Within DFT (r2SCAN), Cr2MnCo (space group #47) is found to have an electrons per atom (filled shells, Cr 3d) of 5.1, a band centre from the Fermi level (filled shells, Cr 3d) of -2.26 eV, an electrons per atom (filled shells, Mn 3d) of 5.7, a band centre from the Fermi level (filled shells, Mn 3d) of -2.61 eV, an electrons per atom (filled shells, Co 3d) of 7.8 and a band centre from the Fermi level (filled shells, Co 3d) of -1.90 eV.
Within DFT (r2SCAN), YScCo2Ge2 (space group P-3m1) is found to have an electrons per atom (filled shells, Y 4d) of 2.1, a band centre from the Fermi level (filled shells, Y 4d) of -2.23 eV, an electrons per atom (filled shells, Sc 3d) of 2.0, a band centre from the Fermi level (filled shells, Sc 3d) of -2.38 eV, an electrons per atom (filled shells, Co 3d) of 7.9 and a band centre from the Fermi level (filled shells, Co 3d) of -2.09 eV.
Mo4Cr (space group #87) was studied in DFT (r2SCAN), where its electrons per atom (filled shells, Mo 4d) equals 5.2, its band centre from the Fermi level (filled shells, Mo 4d) equals -2.91 eV, its electrons per atom (filled shells, Cr 3d) equals 5.0 and its band centre from the Fermi level (filled shells, Cr 3d) equals -2.29 eV.
Within DFT (r2SCAN), CaY2Ag3In3 (space group #38) is found to have an electrons per atom (filled shells, Y 4d) of 2.1, a band centre from the Fermi level (filled shells, Y 4d) of -2.01 eV, an electrons per atom (filled shells, Ag 4d) of 9.7, a band centre from the Fermi level (filled shells, Ag 4d) of -5.30 eV, an electrons per atom (filled shells, In 5s) of 1.3 and a band centre from the Fermi level (filled shells, In 5s) of -5.65 eV.
Sr5Pd4 (space group C2/m) was studied in DFT (r2SCAN), where its electrons per atom (filled shells, Pd 4d) equals 9.7 and its band centre from the Fermi level (filled shells, Pd 4d) equals -2.53 eV.
Cu3Ga2(SeO3)6 (space group #14) was studied in r2SCAN+U, where its electrons per atom (filled shells, Cu 3d) equals 9.2, its band centre from the valence band top (filled shells, Cu 3d) equals -3.42 eV, its electrons per atom (filled shells, Ga 4s) equals 0.5, its band centre from the valence band top (filled shells, Ga 4s) equals -6.76 eV, its electrons per atom (filled shells, Ga 4p) equals 0.8 and its band centre from the valence band top (filled shells, Ga 4p) equals -4.74 eV.
K5PuF9 (space group Cmc21) was studied in r2SCAN+U, where its electrons per atom (filled shells, F 2p) equals 5.7 and its band centre from the valence band top (filled shells, F 2p) equals -2.01 eV.
Within DFT (r2SCAN), V6PdGa (space group #200) is found to have an electrons per atom (filled shells, Ga 4p) of 2.8 and a band centre from the Fermi level (filled shells, Ga 4p) of -3.09 eV.
Within r2SCAN+rVV10, BaSn2S5 (space group #56) is found to have an electrons per atom (filled shells, Ba 5p) of 6.0, a band centre from the valence band top (filled shells, Ba 5p) of -11.76 eV, an electrons per atom (filled shells, Sn 5s) of 1.2, a band centre from the valence band top (filled shells, Sn 5s) of -7.77 eV, an electrons per atom (filled shells, Sn 5p) of 2.0 and an electrons per atom (filled shells, S 3p) of 4.8.
BaPa2F11 (space group #72) was studied in DFT (r2SCAN), where its electrons per atom (filled shells, Ba 5p) equals 5.9, its band centre from the Fermi level (filled shells, Ba 5p) equals -12.80 eV, its electrons per atom (filled shells, Pa 6d) equals 1.2, its band centre from the Fermi level (filled shells, Pa 6d) equals -7.10 eV, its electrons per atom (filled shells, Pa 5f) equals 1.5 and its band centre from the Fermi level (filled shells, Pa 5f) equals -4.29 eV.
LiBi2RuO6 (space group #14) was studied in DFT (r2SCAN), where its electrons per atom (filled shells, Bi 6s) equals 1.8, its band centre from the valence band top (filled shells, Bi 6s) equals -8.92 eV, its electrons per atom (filled shells, Bi 6p) equals 1.3, its band centre from the valence band top (filled shells, Bi 6p) equals -4.53 eV, its electrons per atom (filled shells, Ru 4d) equals 5.6 and its band centre from the valence band top (filled shells, Ru 4d) equals -4.39 eV.
Within DFT (r2SCAN), BaMg2GaGe (space group I4mm) is found to have an electrons per atom (filled shells, Ba 5p) of 6.0, a band centre from the Fermi level (filled shells, Ba 5p) of -13.63 eV, an electrons per atom (filled shells, Ga 4s) of 1.5, a band centre from the Fermi level (filled shells, Ga 4s) of -6.12 eV, an electrons per atom (filled shells, Ga 4p) of 3.2 and a band centre from the Fermi level (filled shells, Ga 4p) of -1.75 eV.